First-principles data

Task: estimate the r2SCAN+rVV10 with HSE06 band edges result for Cr on Zn's site in Rb2Zn2AsP (space group P-6m2) (site 1c at 1/3 2/3 0) (remark: further charges may be stable).
Answer: number of singly occupied orbitals in the 0 charge state 4 and number of singly occupied orbitals in the -1 charge state 5

Q: What does r2SCAN with HSE06 band edges give for Ag on Mg's site in AgMgAsO4 (space group I-4) (remark: further charges may be stable)?
A: The number of singly occupied orbitals in the 0 charge state is 1 and the number of singly occupied orbitals in the -1 charge state is 0.00.

Q: What does r2SCAN with HSE06 band edges give for a $\mathrm{Hg_{Na}}$ center in tetragonal Na$_{2}$HgO$_{2}$ (space group I4/mmm)?
A: The number of singly occupied orbitals in the +1 charge state is 0.00, the number of singly occupied orbitals in the 0 charge state is 1 and the number of singly occupied orbitals in the -1 charge state is 0.00.

Q: What does r2SCAN with HSE06 band edges give for a $\mathrm{Li_{Sr}}$ center in trigonal BaSr$_{2}$MgSi$_{2}$O$_{8}$ (space group P$\bar{3}$m1) (remark: further charges may be stable)?
A: The number of singly occupied orbitals in the 0 charge state is 1 and the number of singly occupied orbitals in the -1 charge state is 0.00.

Task: estimate the r2SCAN with HSE06 band edges result for a $\mathrm{Mn_{Zn}}$ center in tetragonal AgZnAsO$_{4}$ (space group I$\bar{4}$).
Answer: number of singly occupied orbitals in the +1 charge state 4 and number of singly occupied orbitals in the 0 charge state 5

Task: estimate the r2SCAN+rVV10 with HSE06 band edges result for a $\mathrm{V_{Hg}}$ center in tetragonal CsLiHgTe$_{2}$ (space group I$\bar{4}$m2) (remark: further charges may be stable).
Answer: number of singly occupied orbitals in the +2 charge state 0.00, number of singly occupied orbitals in the 0 charge state 0.00, number of singly occupied orbitals in the -1 charge state 1 and number of singly occupied orbitals in the -2 charge state 0.00

Task: estimate the r2SCAN with HSE06 band edges result for a $\mathrm{P_{Si}}$ center in monoclinic Zn$_{2}$Si$_{2}$SbAs$_{3}$ (space group C2).
Answer: number of singly occupied orbitals in the +1 charge state 0.00, number of singly occupied orbitals in the 0 charge state 1 and number of singly occupied orbitals in the -1 charge state 0.00

Q: What does r2SCAN with HSE06 band edges give for C on O's site in alpha-PbO2-type SnO2 (space group Pbcn) (remark: further charges may be stable)?
A: The number of singly occupied orbitals in the +4 charge state is 0.00, the number of singly occupied orbitals in the +2 charge state is 0.00, the number of singly occupied orbitals in the +1 charge state is 1, the number of singly occupied orbitals in the 0 charge state is 0.00 and the number of singly occupied orbitals in the -1 charge state is 1.

Task: estimate the r2SCAN with HSE06 band edges result for a $\mathrm{Li_{Sr}}$ center in trigonal Sr$_{3}$P$_{6}$O$_{6}$N$_{8}$ (space group P$\bar{3}$) (2d site at (1/3, 2/3, 0.12)) (remark: further charges may be stable).
Answer: number of singly occupied orbitals in the 0 charge state 1 and number of singly occupied orbitals in the -1 charge state 0.00

Task: estimate the r2SCAN with HSE06 band edges result for a $\mathrm{Cl_{O}}$ center in M'-LuTaO$_{4}$ (4g site at (0.25, 0.08, 0.59)) (remark: further charges may be stable).
Answer: number of singly occupied orbitals in the +1 charge state 0.00 and number of singly occupied orbitals in the 0 charge state 1

Q: What does r2SCAN+rVV10 with HSE06 band edges give for a $\mathrm{Sb_{S}}$ center in triclinic SbPS$_{4}$ (space group P$\bar{1}$) (Wyckoff 2i, at 0.2 0.87 0.75 in direct coordinates)?
A: The number of singly occupied orbitals in the +1 charge state is 0.00, the number of singly occupied orbitals in the 0 charge state is 1 and the number of singly occupied orbitals in the -1 charge state is 0.00.

Task: estimate the r2SCAN with HSE06 band edges result for a $\mathrm{Sb_{Si}}$ center in triclinic Fe$_{3}$Al$_{2}$Si$_{3}$ (space group P$\bar{1}$) (Wyckoff 2i, at 0.46 0.59 0.65 in direct coordinates).
Answer: number of singly occupied orbitals in the +1 charge state 0.00 and number of singly occupied orbitals in the 0 charge state 1

Q: What does r2SCAN with HSE06 band edges give for a $\mathrm{V_{Mg}}$ center in monoclinic Mg$_{2}$Si$_{2}$As$_{3}$P (space group C2) (remark: further charges may be stable)?
A: The number of singly occupied orbitals in the +2 charge state is 0.00, the number of singly occupied orbitals in the 0 charge state is 0.00, the number of singly occupied orbitals in the -1 charge state is 1 and the number of singly occupied orbitals in the -2 charge state is 0.00.

Task: estimate the r2SCAN+rVV10 with HSE06 band edges result for a $\mathrm{Te_{Cd}}$ center in defect chalcopyrite CdAl$_{2}$Te$_{4}$ (remark: further charges may be stable).
Answer: number of singly occupied orbitals in the +2 charge state 0.00, number of singly occupied orbitals in the +1 charge state 1, number of singly occupied orbitals in the 0 charge state 0.00 and number of singly occupied orbitals in the -2 charge state 0.00

Task: estimate the r2SCAN with HSE06 band edges result for Sb vacancy in FeSbS (space group P21/c) (remark: further charges may be stable).
Answer: number of singly occupied orbitals in the +2 charge state 1

Q: What does r2SCAN with HSE06 band edges give for a $\mathrm{Al_{Mg}}$ center in tetragonal Sr$_{2}$MgWO$_{6}$ (remark: further charges may be stable)?
A: The number of singly occupied orbitals in the +1 charge state is 0.00 and the number of singly occupied orbitals in the 0 charge state is 1.

Task: estimate the r2SCAN+rVV10 with HSE06 band edges result for interstitial Ba in Ba2CaBi2 (space group Cmc21) (remark: further charges may be stable).
Answer: number of singly occupied orbitals in the +2 charge state 0.00 and number of singly occupied orbitals in the +1 charge state 1

Task: estimate the r2SCAN with HSE06 band edges result for a $\mathrm{Li_{i}}$ center in hexagonal MgCN$_{2}$ (space group P6$_{3}$/mmc) (remark: further charges may be stable).
Answer: number of singly occupied orbitals in the +1 charge state 0.00 and number of singly occupied orbitals in the 0 charge state 1

Q: What does r2SCAN with HSE06 band edges give for Ge on Li's site in Li2SrGeS4 (space group I-42m) (remark: further charges may be stable)?
A: The number of singly occupied orbitals in the +3 charge state is 0.00, the number of singly occupied orbitals in the +1 charge state is 0.00, the number of singly occupied orbitals in the 0 charge state is 1 and the number of singly occupied orbitals in the -1 charge state is 0.00.

Task: estimate the r2SCAN with HSE06 band edges result for a $\mathrm{O_{F}}$ center in triclinic Ba(AsF$_{6}$)F (space group P$\bar{1}$) (Wyckoff 2i, at 0.13 0.18 0.58 in direct coordinates).
Answer: number of singly occupied orbitals in the +1 charge state 0.00, number of singly occupied orbitals in the 0 charge state 1 and number of singly occupied orbitals in the -1 charge state 0.00

Q: What does r2SCAN with HSE06 band edges give for a $\mathrm{Mn_{Be}}$ center in wurtzite BeSe (remark: further charges may be stable)?
A: The number of singly occupied orbitals in the 0 charge state is 5 and the number of singly occupied orbitals in the -1 charge state is 4.

Task: estimate the r2SCAN with HSE06 band edges result for Nb vacancy in KNb3O8 (space group Cmcm) (site 4c at 0 0.76 0.25).
Answer: number of singly occupied orbitals in the +3 charge state 2, number of singly occupied orbitals in the +2 charge state 1, number of singly occupied orbitals in the +1 charge state 0.00, number of singly occupied orbitals in the 0 charge state 1, number of singly occupied orbitals in the -1 charge state 2 and number of singly occupied orbitals in the -2 charge state 1

Task: estimate the r2SCAN with HSE06 band edges result for P on S's site in Al2S3 (space group I41/amd) (site 16h at 0 0.02 0.41) (remark: further charges may be stable).
Answer: number of singly occupied orbitals in the 0 charge state 1 and number of singly occupied orbitals in the -1 charge state 0.00

Task: estimate the r2SCAN with HSE06 band edges result for a vanadium interstitial in zircon-type ScVO$_{4}$ (space group I4$_{1}$/amd) (remark: further charges may be stable).
Answer: number of singly occupied orbitals in the +5 charge state 0.00, number of singly occupied orbitals in the +4 charge state 1, number of singly occupied orbitals in the +3 charge state 2, number of singly occupied orbitals in the +2 charge state 3 and number of singly occupied orbitals in the +1 charge state 2